Calculated properties

low-density a-InGaZnO4 model with ρ = 5.53 g·cm⁻³, O atom (bonded to 2 In and 1 Ga at 1.79 to 2.10 Å), undefected host, quenched structure no. 1 by r²SCAN with semicore states (remark: such values missed their lab check; a learned potential made the glass) → ¹⁷O quadrupole coupling C_Q (eQV_zz/h) 4.53 MHz